Computed values

According to MACE-MPA-0 (machine-learned potential), Hg<sub>2</sub>Zn<sub>6</sub>SeS<sub>7</sub> in Pm, monoclinic (dopants far apart) has a binding energy E<sub>b</sub> of the defect pair (negative for attraction) of -0.024 eV.

At the r2SCAN+SOC level, a Ti<sub>3</sub>Ta<sub>2</sub>C<sub>4</sub>(001) slab in C2/m, monoclinic (thickness t = 13.0 Å) shows a work function Φ of 3.80 eV.

According to r2SCAN, a Pb-on-Ru substitution (PbRu) in B2 TiRu in Pm-3m, cubic (doped with 6.25% lead) has a density of states N(E) averaged over approximately E<sub>F</sub> ± 0.4 eV of 0.376 states/eV per atom.

At the HSE06 level, a Ru-on-Mn substitution (RuMn) in manganese distannide (MnSn<sub>2</sub>) in I4/mcm, tetragonal (doped with 25% ruthenium) shows a density of states N(E) averaged over approximately E<sub>F</sub> ± 0.4 eV of 0.413 states/eV per atom, a spin polarization near E<sub>F</sub> of -8.90 %, a total spin magnetic moment of the cell of 11.96 μ_B and a largest single-site spin moment (m<sub>max</sub>) of 4.358 μ_B.